Calculated properties

Compound & Case & Method & Remark & Result \\
\hline
bare TiN(100) & ordered monolayer of the carboxylic acid C5H10O2 (R-COOH → RCOO* + ½ H2, R = butyl) & optB88-vdW on rev-vdW-DF2 geometries & this kind of calculation missed its lab check & surface coverage that minimizes the energy per molecule (out of 3.2, 3.74 and 4.48) 4.48 molecules/nm² \\
bare Cu(111) & ordered monolayer of the alkyne C12H5F17 (R-C≡CH → RCC* + ½ H2, R = 1H,1H,2H,2H-perfluorodecyl) & r2SCAN+rVV10 on rev-vdW-DF2 geometries & this kind of calculation missed its lab check & surface coverage that minimizes the energy per molecule (out of 2.6, 3.04 and 3.64) 3.04 molecules/nm² \\
clean Mo(110) & ordered monolayer of the alkyne C6H10 (R-C≡CH → RCC* + ½ H2, R = butyl) & rev-vdW-DF2 & this kind of calculation missed its lab check & surface coverage that minimizes the energy per molecule (out of 3.58, 4.09 and 4.77) 3.58 molecules/nm² \\
bare m-WO3(001) surface & ordered monolayer of the alcohol C10H5F17O (R-OH → RO* + H*, R = 1H,1H,2H,2H-perfluorodecyl, H* on a surface anion) & BEEF-vdW on rev-vdW-DF2 geometries & this kind of calculation missed its lab check; at one density or more, protons moved, so the layer isn't quite the equation's product & surface density that minimises the energy per molecule, of the two values 1.84 and 3.69 3.69 molecules/nm² \\
bare monoclinic HfO2(-111) & ordered monolayer of the carboxylic acid C12H24O2 (R-COOH → RCOO* + H*, R = undecyl, H* on a surface anion) & r2SCAN+rVV10 on rev-vdW-DF2 geometries & this kind of calculation missed its lab check & surface density that minimises the energy per molecule, of the two values 2.29 and 4.58 2.29 molecules/nm² \\
clean Ru(0001) & ordered monolayer of the phosphonic acid C10H6F17O3P (R-PO(OH)2 → RPO3* + H2, R = 1H,1H,2H,2H-perfluorodecyl) & optB88-vdW on rev-vdW-DF2 geometries & this kind of calculation missed its lab check & surface coverage that minimizes the energy per molecule (out of 2.27, 2.65 and 3.17) 3.17 molecules/nm² \\
clean Ni(111) & ordered monolayer of the thiol C2H6S (R-SH → RS* + ½ H2, R = ethyl) & optB88-vdW on rev-vdW-DF2 geometries & this kind of calculation missed its lab check & surface coverage that minimizes the energy per molecule (out of 3.85, 4.81 and 5.5) 5.50 molecules/nm² \\
pristine Cu2O(111) & ordered monolayer of the thiol C12H10S (R-SH → RS* + H*, R = biphenyl-4-yl, H* on a surface anion) & rev-vdW-DF2 & this kind of calculation missed its lab check; a non-stoichiometric surface may be more stable; at one density or more, the molecules pull a cation off the surface, and may etch it; at one density or more, includes a rearrangement of the surface & surface density that minimises the energy per molecule, of the two values 3.23 and 4.84 3.23 molecules/nm² \\
bare W(110) & ordered monolayer of the carboxylic acid C9H18O2 (R-COOH → RCOO* + ½ H2, R = octyl) & optB88-vdW on rev-vdW-DF2 geometries & this kind of calculation missed its lab check; at one density or more, a carboxylate has bent over, and binds through its carbon too & surface coverage that minimizes the energy per molecule (out of 3.54, 4.04 and 4.72) 4.72 molecules/nm² \\
bare Rh(111) & ordered monolayer of the thiol C18H38S (R-SH → RS* + ½ H2, R = octadecyl) & optB88-vdW on rev-vdW-DF2 geometries & this kind of calculation missed its lab check & surface coverage that minimizes the energy per molecule (out of 4.02, 4.6 and 5.36) 4.02 molecules/nm² \\
hydroxylated α-quartz SiO2(0001) (9.7 geminal silanols/nm²) & ordered monolayer of the aminosilane C10H17NSi (O-H* + R-SiMe2(NMe2) → O-SiMe2R* + HNMe2, R = phenyl) & BEEF-vdW on rev-vdW-DF2 geometries & this kind of calculation missed its lab check; at one density or more, includes a rearrangement of the surface & surface coverage that minimizes the energy per molecule (out of 1.95, 2.44 and 3.25) 1.95 molecules/nm² \\
adsorbate-free anatase TiO2(101) & ordered monolayer of the thiol C8H18S (R-SH → RS* + H*, R = octyl, H* on a surface anion) & BEEF-vdW on rev-vdW-DF2 geometries & this kind of calculation missed its lab check; at one density or more, protons moved, so the layer isn't quite the equation's product & surface coverage that minimizes the energy per molecule (out of 2.58, 3.45 and 5.17) 2.58 molecules/nm² \\
clean Co(0001) & ordered monolayer of the carboxylic acid C3H6O2 (R-COOH → RCOO* + ½ H2, R = ethyl) & rev-vdW-DF2 & this kind of calculation missed its lab check & surface coverage that minimizes the energy per molecule (out of 3.81, 4.76 and 5.44) 4.76 molecules/nm² \\
pristine GaN(10-10) & ordered monolayer of the thiol C8H18S (R-SH → RS* + H*, R = octyl, H* on a surface anion) & r2SCAN+rVV10 on rev-vdW-DF2 geometries & this kind of calculation missed its lab check & surface coverage that minimizes the energy per molecule (out of 2.43, 3.04 and 4.06) 3.04 molecules/nm² \\
bare Ag(111) & ordered monolayer of the thiol C6H5F9S (R-SH → RS* + ½ H2, R = 1H,1H,2H,2H-perfluorohexyl) & rev-vdW-DF2 & this kind of calculation missed its lab check; without the metal adatoms that real thiolates bind & surface coverage that minimizes the energy per molecule (out of 2.32, 2.78 and 3.47) 2.32 molecules/nm² \\
bare monoclinic ZrO2(-111) & ordered monolayer of the carboxylic acid C7H6O2 (R-COOH → RCOO* + H*, R = phenyl, H* on a surface anion) & rev-vdW-DF2 & this kind of calculation missed its lab check & surface density that minimises the energy per molecule, of the two values 2.25 and 4.51 2.25 molecules/nm² \\
OH-terminated α-Al2O3(0001) with a bridging OH density of 15.3 nm⁻² & ordered monolayer of the aminosilane C6H17NSi (O-H* + R-SiMe2(NMe2) → O-SiMe2R* + HNMe2, R = ethyl) & BEEF-vdW on rev-vdW-DF2 geometries & this kind of calculation missed its lab check & surface coverage that minimizes the energy per molecule (out of 2.04, 2.56 and 3.41) 2.04 molecules/nm² \\
clean Ir(111) & ordered monolayer of the thiol C8H18S (R-SH → RS* + ½ H2, R = octyl) & optB88-vdW on rev-vdW-DF2 geometries & this kind of calculation missed its lab check & surface coverage that minimizes the energy per molecule (out of 3.93, 4.49 and 5.24) 3.93 molecules/nm² \\
4H-SiC(0001), with one OH on each top Si atom & ordered monolayer of the silanetriol C18H40O3Si (O-H* + R-Si(OH)3 → O-Si(OH)2R* + H2O, R = octadecyl) & BEEF-vdW on rev-vdW-DF2 geometries & this kind of calculation missed its lab check; on the hexagonally stacked one of this polytype's two terraces; the silanes aren't cross-linked; at one density or more, a proton has passed between the heads, so the equation gives their average form & surface coverage that minimizes the energy per molecule (out of 3.49, 4.07 and 4.88) 3.49 molecules/nm² \\
bare rutile SnO2(110) & ordered monolayer of the thiol C18H38S (R-SH → RS* + H*, R = octadecyl, H* on a surface anion) & r2SCAN+rVV10 on rev-vdW-DF2 geometries & this kind of calculation missed its lab check; sensitive to the slab's thickness; at one density or more, the slab's gap closes, so charge may pass between its sides & surface coverage that minimizes the energy per molecule (out of 2.33, 3.11 and 4.66) 2.33 molecules/nm² \\
clean Au(111) & ordered monolayer of the thiol C11H25NS (R-SH → RS* + ½ H2, R = 11-aminoundecyl) & BEEF-vdW on rev-vdW-DF2 geometries & this kind of calculation missed its lab check; without the metal adatoms that real thiolates bind; without the herringbone reconstruction & surface coverage that minimizes the energy per molecule (out of 3.92, 4.58 and 5.49) 4.58 molecules/nm² \\